Computed values

Within DFT-r2SCAN, rhombohedral K₂Pb₂Te₃ (R3) is found to have a volume of 39 Å^3/atom.
trigonal Tl₂MgCl₂ (P3̄m1) was studied in r2SCAN+rVV10, where its heat of formation equals -1.2 eV per atom.
Within r2SCAN+rVV10, monoclinic Al₂Te₅ (C2/m) is found to have a static dielectric constant of 24.
tetragonal MgHgCd (P4mm) was studied in DFT-PBEsol, where its ρ_calc equals 9.03 g cm⁻³ and its DOS(EF) equals 0.32 per eV per atom.